Calculated properties

formula, system, theory, remark, result
the aqueous cleavage of the Si-H bond of Si(GeH3)3-H (a cluster model of SiGe) by OH⁻, "3 further explicit waters, etchant at 1 mol/L, associative path", ωB97M-V/C-PCM//B3LYP-D4, "this method missed its lab check; in ωB97M-V/SMD it lies below a neighboring minimum, so is no barrier from that side", "G(TS3, H transfer) − G(isolated reactants) at 25 °C 62.3 kJ/mol"
"dissociative (e,2e) ionization of gas-phase CoBr(CO)₂ to CO⁺ and neutral CoBr(CO)", -, B2GP-PLYP-D3(BJ)//ωB97X-D3(BJ), not checked against measurements, thermochemical reaction threshold ΔE(0 K) 14.97 eV